Simulation summary

C2/c BiVO4(010) on P21/m TiS3(001) by r2SCAN+rVV10 with HSE06 band edges (remark: this method missed its lab check) -> CBM of BiVO4 relative to TiS3 0.10 eV
cubic SiGe(110)/tetragonal CuAlSe2(110) heterojunction by r2SCAN+rVV10 with dielectric-dependent hybrid r2SCAN band edges (remark: not checked against measurements) -> CBM of SiGe relative to CuAlSe2 -0.40 eV
tetragonal BiOCl(001)/cubic MgTe2(110) heterojunction by r2SCAN+rVV10 with HSE06 band edges (remark: this method missed its lab check) -> CBM of BiOCl relative to MgTe2 -1.48 eV
tetragonal BiOF(001)/rhombohedral Bi2GeTe4(0001) heterojunction by r2SCAN+rVV10 with HSE06 band edges (remark: this method missed its lab check) -> CBM of BiOF relative to Bi2GeTe4 1.73 eV
I-42d ZnSiAs2(101) on I-42d AgGaS2(101) by r2SCAN+rVV10 with HSE06 band edges (remark: this method missed its lab check) -> CBM of ZnSiAs2 relative to AgGaS2 0.16 eV
cubic PbSe(100)/tetragonal MgF2(100) heterojunction by r2SCAN+rVV10 with HSE06 band edges (remark: this method missed its lab check) -> CBM of PbSe relative to MgF2 -2.71 eV
cubic Bi4Si3O12(110)/cubic LaAlO3(110) heterojunction by r2SCAN+rVV10 with HSE06 band edges (remark: this method missed its lab check) -> CBM of Bi4Si3O12 relative to LaAlO3 -0.17 eV
Cmcm Al2TiO5(011) on Fm-3m PbSe(111) by r2SCAN+rVV10 with HSE06 band edges (remark: this method missed its lab check) -> CBM of Al2TiO5 relative to PbSe 1.03 eV
Fm-3m PbS(100) on P63/mmc MoTe2(0001) by r2SCAN+rVV10 with HSE06 band edges (remark: this method missed its lab check) -> CBM of PbS relative to MoTe2 -0.33 eV
trigonal Ge2Sb2Te5(0001)/orthorhombic TlI(001) heterojunction by r2SCAN+rVV10 with HSE06 band edges -> CBM of Ge2Sb2Te5 relative to TlI -1.06 eV
tetragonal K2PdCl4(111)/tetragonal BiOBr(001) heterojunction by r2SCAN+rVV10 with HSE06 band edges (remark: this method missed its lab check) -> CBM of K2PdCl4 relative to BiOBr 1.04 eV
cubic PbSe(110)/cubic C(110) heterojunction by r2SCAN+rVV10 with HSE06 band edges (remark: this method missed its lab check) -> CBM of PbSe relative to C -3.86 eV
tetragonal CuInSe2(110)/orthorhombic BiInO3(100) heterojunction by r2SCAN+rVV10 with HSE06 band edges (remark: this method missed its lab check) -> CBM of CuInSe2 relative to BiInO3 -1.20 eV
P-1 Mg2V2O7(001) on Fm-3m PbS(110) by r2SCAN+rVV10 with HSE06 band edges (remark: this method missed its lab check) -> CBM of Mg2V2O7 relative to PbS 0.32 eV
monoclinic Bi2In4S9(001)/monoclinic LaTaO4(001) heterojunction by r2SCAN+rVV10 with HSE06 band edges (remark: this method missed its lab check) -> CBM of Bi2In4S9 relative to LaTaO4 -1.17 eV
monoclinic CaAl4O7(11-1)/tetragonal Bi2O2Se(103) heterojunction by r2SCAN+rVV10 with HSE06 band edges -> CBM of CaAl4O7 relative to Bi2O2Se 2.73 eV
Pbca PdSe2(001) on P3121 Te(10-10) by r2SCAN+rVV10 with HSE06 band edges (remark: this method missed its lab check) -> CBM of PdSe2 relative to Te -0.20 eV
cubic PtAs2(100)/orthorhombic Zn2SnO4(001) [spinel (100)] heterojunction by r2SCAN+rVV10 with HSE06 band edges (remark: this method missed its lab check) -> CBM of PtAs2 relative to Zn2SnO4 0.11 eV
orthorhombic Bi2SiO5(100)/tetragonal K2HgO2(001) heterojunction by r2SCAN+rVV10 with HSE06 band edges (remark: this method missed its lab check) -> CBM of Bi2SiO5 relative to K2HgO2 -2.46 eV
orthorhombic Ag2SO4(001)/rhombohedral Ba2BiSbO6(10-11) heterojunction by r2SCAN+rVV10 with HSE06 band edges (remark: this method missed its lab check) -> CBM of Ag2SO4 relative to Ba2BiSbO6 -0.20 eV
P-3c1 Mg4Nb2O9(0001) on R-3m GeSb2Te4(0001) by r2SCAN+rVV10 with HSE06 band edges (remark: this method missed its lab check) -> CBM of Mg4Nb2O9 relative to GeSb2Te4 4.16 eV
cubic PtAs2(110)/orthorhombic ScAlN2(010) [wurtzite (10-10)] heterojunction by r2SCAN+rVV10 with HSE06 band edges (remark: this method missed its lab check) -> CBM of PtAs2 relative to ScAlN2 -1.54 eV
rhombohedral Ba2BiSbO6(11-20)/cubic TiPtGe(110) heterojunction by r2SCAN+rVV10 with HSE06 band edges (remark: this method missed its lab check) -> CBM of Ba2BiSbO6 relative to TiPtGe -0.17 eV
tetragonal AlInAs2(001) [zincblende (100)]/monoclinic CaGa4O7(100) heterojunction by r2SCAN+rVV10 with HSE06 band edges (remark: this method missed its lab check) -> CBM of AlInAs2 relative to CaGa4O7 -0.67 eV